Calculated properties

| Compound | Symmetry | Functional | Remark | Magnetic moment [μ_B/atom] |
|---|---|---|---|---|
| Ba2Pb2Mn3O10 | Cmce | r2SCAN+U | the magnetic order is undecided | 0.18 |
| Sr2In | Pnma | r2SCAN | - | 0.00 |
| VBe2C2 | P-3m1 | r2SCAN | - | 0.00 |
| PdSeS | P212121 | r2SCAN+rVV10 | - | 0.00 |
| Y5Mg2In15Sn2N24 | P3 | r2SCAN | - | 0.00 |
| Ca2BiVO6 | Cmc21 | r2SCAN | - | 0.00 |
| Li2Ca7Mg12P12S2 | P3m1 | HSE06 | - | 0.00 |
| Nb2ON2F | P-1 | r2SCAN | - | 0.00 |
| La2Pd4Al5 | Fmmm | r2SCAN | - | 0.00 |
| BaSb2B2O7 | R32 | r2SCAN+rVV10 | - | 0.00 |
| LiCaTiWO6 | R3 | r2SCAN+rVV10 | - | 0.00 |
| Li4FeH6 | R-3c | r2SCAN+rVV10 | - | 0.00 |
| MnFe3Ge2 | P21/m | r2SCAN | the magnetic order is undecided | 1.72 |
| KTiAs | P4/nmm | r2SCAN | - | 0.00 |
| ordered Sc0.5Al2.5N2 | P3m1 | r2SCAN | - | 0.00 |
| PbSiF6 | R-3m | r2SCAN+rVV10 | - | 0.00 |
| SnMoO4 | P213 | r2SCAN | - | 0.00 |
| LiYSnBi | P4/nmm | r2SCAN | - | 0.00 |
| Ni11GaGe6O24 | P-3m1 | r2SCAN | the magnetic order is undecided | 0.51 |
| ullmannite-type BiIrSe | - | r2SCAN | - | 0.00 |
| MgBeSi2N4 | Pmn21 | r2SCAN | - | 0.00 |
| Ag2BeGeS4 | I-4 | HSE06 | - | 0.00 |
| Li3Sc7Ge4Mo12S42 | P1 | r2SCAN | - | 0.00 |
| Al2Ti6N9H2 | P-3m1 | r2SCAN | - | 0.00 |
| NaCuSeF | P4/nmm | r2SCAN+rVV10 | - | 0.00 |
| InSe | R3m | HSE06+D3 | - | 0.00 |
| RbK2InAs2 | Pbcm | r2SCAN+rVV10 | - | 0.00 |
| BaZnBr4 | Pnna | r2SCAN | - | 0.00 |
| Mn2Si | P-62m | r2SCAN | - | 2.00 |
| Na3CaSi8 | P-3m1 | r2SCAN | - | 0.00 |
| ScOF | P-6m2 | r2SCAN | - | 0.00 |
| Sc2O3 | Pna21 | r2SCAN | - | 0.00 |